Simulation summary

Calculations on a random substitutional alloy of LuDyO3 [Ia-3, No. 206] with r²SCAN yield a mean nearest neighbour distances (Lu–O) of 2.24 Å and a mean nearest neighbour distances (Dy–O) of 2.27 Å.
With r²SCAN, we obtain for a random substitutional alloy of BaYLaPdO5 [P4/mbm, No. 127] a mean nearest neighbour distances (Y–O) of 2.44 Å and a mean nearest neighbour distances (La–O) of 2.53 Å.
Calculations on a random substitutional alloy of Pb0.733Ag0.267Te [Fm-3m, No. 225] with r2SCAN+rVV10 yield a mean nearest neighbour distances (Pb–Te) of 3.20 Å and a mean nearest neighbour distances (Ag–Te) of 3.05 Å.
Calculations on a random alloy of Mo0.95Hf0.05Se2 [R3m] with r2SCAN+rVV10 yield a mean nearest neighbour distances (Mo–Se) of 2.53 Å and a mean nearest neighbour distances (Hf–Se) of 2.62 Å.
Calculations on a random substitutional alloy of Gd0.125Ca0.875TiO3 [Pnma, No. 62] with r2SCAN+U yield a mean nearest neighbour distances (Gd–O) of 2.46 Å and a mean nearest neighbour distances (Ca–O) of 2.50 Å.
Calculations on a random substitutional alloy of Mg0.75Mn0.25Te [P63mc, No. 186] with r2SCAN+rVV10 yield a mean nearest neighbour distances (Mg–Te) of 2.79 Å and a mean nearest neighbour distances (Mn–Te) of 2.74 Å.
Calculations on a random substitutional alloy of Gd0.125Y0.875VO3 [Pnma, No. 62] with r2SCAN+U yield a mean nearest neighbour distances (Gd–O) of 2.45 Å and a mean nearest neighbour distances (Y–O) of 2.43 Å.
With r²SCAN, we obtain for a random substitutional alloy of V0.75Mg0.25B2 [P6/mmm, No. 191] a mean nearest neighbour distances (V–B) of 2.32 Å and a mean nearest neighbour distances (Mg–B) of 2.34 Å.
Calculations on a random alloy of MgSi0.625Ge0.375N2 [Pna21] with r²SCAN yield a mean nearest neighbour distances (Si–N) of 1.75 Å and a mean nearest neighbour distances (Ge–N) of 1.85 Å.
With r2SCAN+rVV10, we obtain for a random substitutional alloy of Cu0.9Ag0.1GaTe2 [I-42d, No. 122] a mean nearest neighbour distances (Cu–Te) of 2.56 Å and a mean nearest neighbour distances (Ag–Te) of 2.72 Å.
Calculations on a random alloy of Fe0.25Zn0.75Ta2O6 [P42/mnm] with r2SCAN+U yield a mean nearest neighbour distances (Fe–O) of 2.14 Å and a mean nearest neighbour distances (Zn–O) of 2.11 Å.
Calculations on a random substitutional alloy of W0.762Mo0.238Si2 [I4/mmm, No. 139] with r²SCAN yield a mean nearest neighbour distances (W–Si) of 2.61 Å and a mean nearest neighbour distances (Mo–Si) of 2.61 Å.
With r2SCAN+rVV10, we obtain for a random substitutional alloy of Nb0.25W0.75S2 [R3m, No. 160] a mean nearest neighbour distances (Nb–S) of 2.46 Å and a mean nearest neighbour distances (W–S) of 2.41 Å.
With r²SCAN, we obtain for a random substitutional alloy of Al0.938Ti0.062N [P63mc, No. 186] a mean nearest neighbour distances (Al–N) of 1.89 Å and a mean nearest neighbour distances (Ti–N) of 2.01 Å.
With r²SCAN, we obtain for a random substitutional alloy of Ti3Al0.25Ge0.75C2 [P63/mmc, No. 194] a mean nearest neighbour distances (Ti–Al) of 2.80 Å, a mean nearest neighbour distances (Ti–Ge) of 2.77 Å, a mean nearest neighbour distances (Al–Al) of 3.04 Å, a mean nearest neighbour distances (Al–Ge) of 3.04 Å and a mean nearest neighbour distances (Ge–Ge) of 3.12 Å.
Calculations on a random substitutional alloy of Ni0.233Co0.767Al [Pm-3m, No. 221] with r²SCAN yield a mean nearest neighbour distances (Ni–Al) of 2.48 Å and a mean nearest neighbour distances (Co–Al) of 2.46 Å.
With r2SCAN+U, we obtain for a random substitutional alloy of GdTi0.75Cr0.25O3 [Pnma, No. 62] a mean nearest neighbour distances (Ti–O) of 2.05 Å and a mean nearest neighbour distances (Cr–O) of 2.01 Å.
Calculations on a random substitutional alloy of Pd0.746Pt0.254 [Fm-3m, No. 225] with r²SCAN yield a mean nearest neighbour distances (Pd–Pd) of 2.77 Å, a mean nearest neighbour distances (Pd–Pt) of 2.77 Å and a mean nearest neighbour distances (Pt–Pt) of 2.76 Å.
With r2SCAN+U, we obtain for a random alloy of Zn0.625Mg0.375V2O4 [I41/a] a mean nearest neighbour distances (Zn–O) of 1.97 Å and a mean nearest neighbour distances (Mg–O) of 1.97 Å.
Calculations on a random substitutional alloy of (Si0.75Ge0.25)2ON2 [Cmc21, No. 36] with r²SCAN yield a mean nearest neighbour distances (Si–O) of 1.63 Å, a mean nearest neighbour distances (Si–N) of 1.73 Å, a mean nearest neighbour distances (Ge–O) of 1.75 Å and a mean nearest neighbour distances (Ge–N) of 1.82 Å.
Calculations on a random substitutional alloy of Cr0.5Ni0.5Si [P213, No. 198] with r²SCAN yield a mean nearest neighbour distances (Cr–Cr) of 2.77 Å, a mean nearest neighbour distances (Cr–Ni) of 2.80 Å, a mean nearest neighbour distances (Cr–Si) of 2.44 Å, a mean nearest neighbour distances (Ni–Ni) of 2.75 Å and a mean nearest neighbour distances (Ni–Si) of 2.42 Å.
With r2SCAN+rVV10, we obtain for a random substitutional alloy of Ge0.933Hg0.067Te [R3m, No. 160] a mean nearest neighbour distances (Ge–Te) of 3.02 Å and a mean nearest neighbour distances (Hg–Te) of 3.10 Å.
Calculations on a random substitutional alloy of Hf0.625Zr0.375SiO4 [I41/amd, No. 141] with r²SCAN yield a mean nearest neighbour distances (Hf–O) of 2.19 Å and a mean nearest neighbour distances (Zr–O) of 2.20 Å.
Calculations on a random substitutional alloy of Zn2MoO4(Se0.2Te0.8O3) [P21, No. 4] with r²SCAN yield a mean nearest neighbour distances (Se–O) of 1.72 Å and a mean nearest neighbour distances (Te–O) of 1.89 Å.
Calculations on a random substitutional alloy of Ni0.25Zn0.75CO3 [R-3c, No. 167] with r2SCAN+U yield a mean nearest neighbour distances (Ni–O) of 2.08 Å and a mean nearest neighbour distances (Zn–O) of 2.10 Å.
Calculations on a random substitutional alloy of CaV0.5Rh0.5O3 [Pnma, No. 62] with r2SCAN+U yield a mean nearest neighbour distances (V–O) of 1.91 Å and a mean nearest neighbour distances (Rh–O) of 2.03 Å.
With r²SCAN, we obtain for a random alloy of ZnGa0.5Rh1.5O4 [Fd-3m] a mean nearest neighbour distances (Ga–O) of 2.00 Å and a mean nearest neighbour distances (Rh–O) of 2.05 Å.
Calculations on a random substitutional alloy of Au0.492Ag0.508 [Fm-3m, No. 225] with r²SCAN yield a mean nearest neighbour distances (Au–Au) of 2.91 Å, a mean nearest neighbour distances (Au–Ag) of 2.91 Å and a mean nearest neighbour distances (Ag–Ag) of 2.91 Å.
Calculations on a random substitutional alloy of CdZnSe (Cd content 50%) [P63mc, No. 186] with r2SCAN+rVV10 yield a mean nearest neighbour distances (Cd–Se) of 2.63 Å and a mean nearest neighbour distances (Zn–Se) of 2.46 Å.
With r2SCAN+rVV10, we obtain for a random substitutional alloy of Ge0.633Pt0.367Te [Fm-3m, No. 225] a mean nearest neighbour distances (Ge–Te) of 2.92 Å and a mean nearest neighbour distances (Pt–Te) of 2.80 Å.
Calculations on a random alloy of PtTe1.48Se0.52 [P-3m1] with r2SCAN+rVV10 yield a mean nearest neighbour distances (Pt–Te) of 2.68 Å and a mean nearest neighbour distances (Pt–Se) of 2.58 Å.
With r2SCAN+rVV10, we obtain for a random substitutional alloy of GeTeSe (Se content 24.4%) [R3m, No. 160] a mean nearest neighbour distances (Ge–Te) of 2.81 Å and a mean nearest neighbour distances (Ge–Se) of 2.63 Å.